r²SCAN+U gives MnFe3Sn2(PO4)6 (R3) a Mn 3d orbital occupancy per atom of 5.2, an occupied Mn 3d band centre relative to the VBM of -2.53 eV, a Fe 3d orbital occupancy per atom of 5.8, an occupied Fe 3d band centre relative to the VBM of -6.19 eV, a Sn 5s orbital occupancy per atom of 0.7 and an occupied Sn 5s band centre relative to the VBM of -10.20 eV. r²SCAN+rVV10 gives C16H18ClNO2S (P-1) a C 2p orbital occupancy per atom of 2.8, an occupied C 2p band centre relative to the VBM of -4.70 eV, a H 1s orbital occupancy per atom of 0.7, an occupied H 1s band centre relative to the VBM of -5.54 eV, an O 2p orbital occupancy per atom of 4.7 and an occupied O 2p band centre relative to the VBM of -2.97 eV. DFT-r2SCAN predicts that In2Pb2Si2O9 (Pna21) has a Pb 6s orbital occupancy per atom of 1.8, an occupied Pb 6s band centre relative to the VBM of -5.26 eV, a Pb 6p orbital occupancy per atom of 0.9, an occupied Pb 6p band centre relative to the VBM of -2.41 eV, an In 5s orbital occupancy per atom of 0.5 and an occupied In 5s band centre relative to the VBM of -5.01 eV. DFT-r2SCAN predicts that Ir2Y2Ge (C2/c) has an Y 4d orbital occupancy per atom of 2.0, a mean energy of the filled yttrium 4d states measured from the Fermi level of -2.82 eV, an Ir 5d orbital occupancy per atom of 8.1, a mean energy of the filled iridium 5d states measured from the Fermi level of -2.92 eV, a Ge 4s orbital occupancy per atom of 1.4 and a mean energy of the filled germanium 4s states measured from the Fermi level of -9.44 eV. r²SCAN+rVV10 gives MnSbTe3 (Pnma) a Mn 3d orbital occupancy per atom of 5.4, a mean energy of the filled manganese 3d states measured from the Fermi level of -3.58 eV, a Sb 5s orbital occupancy per atom of 1.9, a mean energy of the filled antimony 5s states measured from the Fermi level of -9.24 eV, a Sb 5p orbital occupancy per atom of 2.8 and a Te 5s orbital occupancy per atom of 1.9. DFT-r2SCAN gives TlLaS2O8 (R-3m) a Tl 6s orbital occupancy per atom of 2.0, an occupied Tl 6s band centre relative to the VBM of -1.48 eV, a Tl 6p orbital occupancy per atom of 0.4, an occupied Tl 6p band centre relative to the VBM of -3.39 eV, a La 5d orbital occupancy per atom of 1.0 and an occupied La 5d band centre relative to the VBM of -3.61 eV. DFT-r2SCAN predicts that SnInCa2N (P4/mmm) has a Sn 5p orbital occupancy per atom of 3.6, a mean energy of the filled tin 5p states measured from the Fermi level of -1.37 eV, a N 2p orbital occupancy per atom of 4.5 and a mean energy of the filled nitrogen 2p states measured from the Fermi level of -2.36 eV. DFT-r2SCAN predicts that BaAu3As (I4mm) has an As 4p orbital occupancy per atom of 4.0 and a mean energy of the filled arsenic 4p states measured from the Fermi level of -3.80 eV. DFT-r2SCAN predicts that In3ZnY2 (Fmmm) has an Y 4d orbital occupancy per atom of 2.3, a mean energy of the filled yttrium 4d states measured from the Fermi level of -1.93 eV, a Zn 3d orbital occupancy per atom of 9.9, a mean energy of the filled zinc 3d states measured from the Fermi level of -7.60 eV, an In 5s orbital occupancy per atom of 1.1 and a mean energy of the filled indium 5s states measured from the Fermi level of -6.31 eV. r²SCAN+rVV10 gives PaY2Rb2Se6 (C2/m) a Se 4p orbital occupancy per atom of 4.7 and an occupied Se 4p band centre relative to the VBM of -3.07 eV. r²SCAN+rVV10 gives SnAu2Cs2S4 (Fddd) a Sn 5p orbital occupancy per atom of 2.1, a S 3p orbital occupancy per atom of 4.8 and an occupied S 3p band centre relative to the VBM of -2.05 eV. r²SCAN+rVV10 gives ScCeCsS5 (Cmcm) a Cs 5p orbital occupancy per atom of 6.0, an occupied Cs 5p band centre relative to the VBM of -7.82 eV, a Ce 5d orbital occupancy per atom of 2.2, a Ce 4f orbital occupancy per atom of 1.0, an occupied Ce 4f band centre relative to the VBM of -1.07 eV and a Sc 3d orbital occupancy per atom of 1.6. DFT-r2SCAN gives InZnIrCa (Cmc21) an Ir 5d orbital occupancy per atom of 8.5, a mean energy of the filled iridium 5d states measured from the Fermi level of -2.18 eV, a Zn 3d orbital occupancy per atom of 10, a mean energy of the filled zinc 3d states measured from the Fermi level of -7.13 eV, an In 5s orbital occupancy per atom of 1.5 and a mean energy of the filled indium 5s states measured from the Fermi level of -5.86 eV. DFT-r2SCAN predicts that La2NiPt3Al4 (P-4m2) has a Pt 5d orbital occupancy per atom of 9.0, a mean energy of the filled platinum 5d states measured from the Fermi level of -3.87 eV, an Al 3p orbital occupancy per atom of 2.1 and a mean energy of the filled aluminum 3p states measured from the Fermi level of -3.14 eV. r²SCAN+U+rVV10 predicts that VTiInBr6 (C2) has an In 5s orbital occupancy per atom of 1.9, an occupied In 5s band centre relative to the VBM of -2.79 eV, an In 5p orbital occupancy per atom of 0.8, a Ti 3d orbital occupancy per atom of 2.5, an occupied Ti 3d band centre relative to the VBM of -2.62 eV and a V 3d orbital occupancy per atom of 3.7. DFT-r2SCAN predicts that Sn4Ga3PdBa2 (P-4m2) has a Ga 4p orbital occupancy per atom of 2.3, a mean energy of the filled gallium 4p states measured from the Fermi level of -3.66 eV, a Sn 5s orbital occupancy per atom of 1.4, a mean energy of the filled tin 5s states measured from the Fermi level of -7.41 eV, a Sn 5p orbital occupancy per atom of 2.8 and a mean energy of the filled tin 5p states measured from the Fermi level of -3.03 eV. r²SCAN+rVV10 gives C6H9ClN4O5 (P-1) a C 2p orbital occupancy per atom of 2.8, an occupied C 2p band centre relative to the VBM of -5.46 eV, a H 1s orbital occupancy per atom of 0.5, an occupied H 1s band centre relative to the VBM of -7.96 eV, an O 2p orbital occupancy per atom of 4.7 and an occupied O 2p band centre relative to the VBM of -4.47 eV. DFT-r2SCAN gives orthorhombic Fe2CuS3 a Cu 3d orbital occupancy per atom of 9.7, an occupied Cu 3d band centre relative to the VBM of -1.92 eV, a Fe 3d orbital occupancy per atom of 6.3, an occupied Fe 3d band centre relative to the VBM of -3.41 eV, a S 3p orbital occupancy per atom of 4.9 and an occupied S 3p band centre relative to the VBM of -3.81 eV. DFT-r2SCAN gives SnCo2Hf2 (Cmmm) a Hf 5d orbital occupancy per atom of 3.1, a mean energy of the filled hafnium 5d states measured from the Fermi level of -2.43 eV, a Co 3d orbital occupancy per atom of 7.9, a mean energy of the filled cobalt 3d states measured from the Fermi level of -2.03 eV, a Sn 5s orbital occupancy per atom of 1.4 and a mean energy of the filled tin 5s states measured from the Fermi level of -7.89 eV. r²SCAN+U predicts that Mn2AcBa3O8 (Amm2) has a Ba 5p orbital occupancy per atom of 5.8, a mean energy of the filled barium 5p states measured from the Fermi level of -11.64 eV, a Mn 3d orbital occupancy per atom of 4.9, a mean energy of the filled manganese 3d states measured from the Fermi level of -4.33 eV, an Ac 6d orbital occupancy per atom of 1.1 and a mean energy of the filled actinium 6d states measured from the Fermi level of -3.47 eV. r²SCAN+U+rVV10 gives CrIn2TlCl6 (P21/c) a Cr 3d orbital occupancy per atom of 4.5, an occupied Cr 3d band centre relative to the VBM of -3.23 eV, a Cl 3p orbital occupancy per atom of 5.4 and an occupied Cl 3p band centre relative to the VBM of -3.16 eV. DFT-r2SCAN gives Ni6YSi6 (P-4b2) an Y 4d orbital occupancy per atom of 2.3, a mean energy of the filled yttrium 4d states measured from the Fermi level of -3.36 eV, a Ni 3d orbital occupancy per atom of 8.9, a mean energy of the filled nickel 3d states measured from the Fermi level of -2.69 eV, a Si 3p orbital occupancy per atom of 3.0 and a mean energy of the filled silicon 3p states measured from the Fermi level of -5.02 eV. DFT-r2SCAN predicts that Ag3YSe3 (P-31m) has an Ag 4d orbital occupancy per atom of 9.8, an occupied Ag 4d band centre relative to the VBM of -3.66 eV, an Y 4d orbital occupancy per atom of 1.8, a Se 4p orbital occupancy per atom of 4.8 and an occupied Se 4p band centre relative to the VBM of -2.68 eV. DFT-r2SCAN gives NiLaGe2 (Cmmm) a Ge 4s orbital occupancy per atom of 1.4, a mean energy of the filled germanium 4s states measured from the Fermi level of -8.90 eV, a Ge 4p orbital occupancy per atom of 2.8 and a mean energy of the filled germanium 4p states measured from the Fermi level of -3.16 eV.